First-principles data

At the r²SCAN+rVV10 level, a surface In atom (bonded to 5 O, and to N of the adsorbate; 1.1 Å below the adsorbate-free surface's top heavy atom; one of 2 alike) beside the adsorbed product of the step O-H* + Sn(NMe2)4 → O-Sn(NMe2)3* + HNMe2 on hydroxylated bixbyite In2O3(111), with 3.4 bridging OH per nm² (coverage 0.56 per nm²) (remark: the product may have lower forms) shows a distance from In to its nearest bonded O neighbour of 2.13 Å, a longest In–O bond of 2.40 Å and a length of the In-N bond to the adsorbed species of 2.40 Å.